## 4H-SiC, complex formed by hydrogen at an interstitial site and oxygen at an interstitial site, spin state with total moment 1 μB for defect charge 0 and 0 μB for defect charge -1, metastable form of the defect at charge -1
HISS results
remark: one charge is never the lowest (negative U); such values missed their lab check
emission FWHM at 0 K for hole capture in charge state -1: 0.45 eV

## gallium nitride GaN, complex formed by a germanium dopant on a gallium site and a gallium vacancy defect, net spin moment: 3 μB for charge +1, 2 μB for charge 0
HSE06 results
remark: the spin is unsure; such energies were too low in their lab check
vertical transition energy for radiative electron capture, initial charge state +1: 1.76 eV
vertical photoionisation energy for electron release from charge state 0: 2.82 eV
photon energy of vertical emission on hole capture at charge 0, if radiative: 0.39 eV
vertical optical ionization energy, hole to the valence band, initial charge state +1: 1.45 eV

## thermal atomic layer deposition of Ru on Ru(10-15) from Ru(dmbd)(CO)3 and O2, with the metal precursor dosed first, doses: 10 Pa for 2 s then 100 Pa for 10 s, with 5 s purges, dmbd: 2,3-dimethylbutadiene
a mean-field microkinetic model on r2SCAN+rVV10//rev-vdW-DF2 (worse than guessing on published processes) results
remark: this model missed its lab check; every site acts as a step edge in the model; the precursor already loosens a ligand as it lands; the model has no sink for the precursor's carbon, so any that stays limits growth; saturation is unsure, as dense layers rebuild the surface; self-limited growth
net growth per cycle (GPC) of Ru at 300 °C: 4.1 atoms/nm²
net growth per cycle (GPC) of Ru at 400 °C: 4.2 atoms/nm²

## hydroxylated α-Al2O3(0001), with 15.3 bridging OH per nm², band of the O-H stretch of hydrogen-bonded OH bonded to two Al (2 modes per cell) at the reacting site before the step O-H* + (O)2HfCl2* → (O)3HfCl* + HCl (earlier: HfCl4 binds at O-H and loses Cl as HCl, then the grafted group loses Cl as HCl to another O-H), 1.4 nm² cell
PBEsol results
remark: not checked against measurements
IR intensity per cell with the field normal to the surface: 130 km/mol

## N2H4* + F* → NH2NH* + HF* over Ir(111) at an F precoverage of 7.8 per nm², surface cell area 1.03 nm²
rev-vdW-DF2 results
remark: this method missed its lab check on clean surfaces' barriers; a lower minimum lies just before the saddle
activation energy relative to the separately adsorbed reactants: 0.65 eV

## cubic SrTiO3 [Pm-3m], tungsten at an interstitial site
r2SCAN results
remark: the spin is unsure; a lower state may be missing
W local moment for q = +3 (PAW sphere): 0.79 μ_B

## monolayer GaSe-type InS on a polar monolayer of α-In2Se3-type In2S3, 1×1 on 1×1 cells, the polar layer strained to fit, the polar layer's dipole away from GaSe-type InS, which lies on its sixfold side
optB86b-vdW results
remark: not checked against measurements; this method probably binds layers somewhat too strongly
interlayer binding energy per unit area: 19.74 meV Å⁻²

## otherwise H-terminated Si(110), band of the Ge-Cl stretch of Cl bonded to Ge (one mode per cell) at the reacting site after the step SiHCl3(g) → SiHCl2* + Cl* (at two bonded surface atoms (bare Ge and bare Ge)), cell area 1.3 nm²
rev-vdW-DF2 results
remark: not checked against measurements; the product may have lower forms
IR intensity per cell with the field normal to the surface: 2.7 km/mol

## amorphous Ga-Zn oxide (Ga:Zn = 1:2), O atom (bonded to 1 Ga and 3 Zn; 3.54 Å from the defect) at interstitial H (charge -1; as a hydroxyl; nearest metals Zn at 2.3 Å, Zn at 2.4 Å, Zn at 2.6 Å, Zn at 2.7 Å and Ga at 3.0 Å)
HSE06 on r2SCAN geometries results
remark: such values missed their lab check; a learned potential made the glass; metals trap two of the electrons, and in HSE06 such forms are almost never as stable as charge +1; includes a lasting rearrangement of the glass; the sign means little, as η is near 1
NQCC C_Q for ¹⁷O: -2.51 MHz

## indium gallium oxide (amorphous, 2 In per 1 Ga), O atom (bonded to 3 In and 1 Ga at 1.85 to 2.33 Å), defect-free, melt-quenched sample 6
LAK on r2SCAN geometries results
remark: such values missed their lab check; a learned potential made the glass; the sign means little, as η is near 1
NQCC C_Q for ¹⁷O: -3.14 MHz

## PbF2 (β polymorph), (111) surface, reaction Pb(acac)* + F* + Hacac(g) → Pb(acac)2* + HF(g) at a top Pb atom (originally bonded to 7 F), 1.35 nm² surface cell
ωB97M-V//r2SCAN+rVV10 results
remark: not checked against measurements; a state may be metastable; may include a rearrangement of the surface
energy change on ligand uptake: 0.15 eV

## O4 Si1 Zr1 [I4_1/amd], complex formed by a phosphorus dopant on a silicon site and an yttrium dopant on a zirconium site, charge state 0, C_2v symmetry
PBEsol at r2SCAN's lattice results
average distance between the defect P atom and 4 neighboring O atoms: 1.547 Å

## initially bare bixbyite Y2O3(111), after adsorbing 3.1 HBr per nm², 1.94 nm² cell
HSE06//r2SCAN+rVV10 results
remark: a rebuilt layer, which a real surface needn't reach
vacuum-referenced VBM of the slab's upper half: -7.24 eV
LUMO level of the upper half of the slab relative to vacuum: -1.69 eV

## non-crystalline In–Ga–Zn oxide with [In]:[Ga]:[Zn] = 3:2:1, In atom (bonded to 4 O at 2.07 to 2.11 Å), defect-free, melt-quenched sample 5
LAK on r2SCAN geometries results
remark: such values missed their lab check, which had only other elements; a learned potential made the glass
¹¹⁵In quadrupolar coupling constant C_Q: -270 MHz

## gallium phosphide GaP, tin dopant on a phosphorus site, charge 0, spin 1/2, about C1 symmetry, nucleus: P with 4 Ga at 2.35 to 2.37 Å, 3.84 Å from the atom with the most spin
DD-PBE0 on HSE06 geometries results
remark: the isotropic part lacks core polarization
A_iso(³¹P): 29.5 MHz
b(³¹P) (A∥ = a + 2b): 16.6 MHz

## zinc oxide ZnO, complex formed by a nitrogen dopant on an oxygen site and a zinc vacancy defect, spin state with total moment 1 μB for defect charge 0 and 2 μB for defect charge -1, metastable form of the defect at charge 0
DD-r2SCAN results
remark: one charge is never the lowest (negative U); may be a broken-symmetry spin state
mass-weighted lattice relaxation ΔQ between the 0 and -1 charge states: 2.69 amu^½ Å
ΔR_max between charge states 0 and -1: 0.17 Å